Task: estimate the DFT-r2SCAN result for Ruddlesden-Popper Ba2ZrO4 (space group I4/mmm).
Answer: total magnetic moment per atom 0.00 μ_B/atom

Q: What does DFT-PBE give for LaLi$_2$N$_4$Re (space group I$\bar{4}$2m, No. 121)?
A: The total magnetic moment per atom is 0.00 μ_B/atom.

Q: What does DFT-PBE give for B$_{10}$Gd$_3$V$_2$ (space group P6/mmm, No. 191)?
A: The total magnetic moment per atom is 0.00 μ_B/atom.

Task: estimate the DFT-r2SCAN result for Cr2ReSi6 (space group I4/mmm).
Answer: total magnetic moment per atom 0.00 μ_B/atom